First-principles data

Q: What does rev-vdW-DF2 give for Rh substituting for one Si atom 4.2 Å beneath the Ru/Si-terminated (110) surface of CsCl-type RuSi?
A: The vertical offset of Rh above the highest atoms of the clean substrate is -4.22 Å, the deviation of the rhodium atom from the regular lattice position is 0.00 Å, the closest rhodium–ruthenium contact distance is 2.55 Å, the closest rhodium–silicon contact distance is 2.89 Å, the q$_{Bader}$(Rh) is -0.18 e and the largest atomic displacement in the host lattice is 0.07 Å.